Within LDA, ordered CoSn₁.₅Si₀.₅ [#224] (remark: doubtful: the cell and its end members may not have kept one structure) is found to have a ΔE_mix vs. Fm3̄m CoSi₂ and Fm3̄m CoSn₂ of 133.1 meV atom⁻¹.